Formula & Space group & Functional & Electronic DOS in a window of about ±0.4 eV centered on the Fermi energy [states/eV per atom] \\
\hline
Nb$_{3}$GaC & Cmcm, no. 63 & rMS-RPBEl & 0.437 \\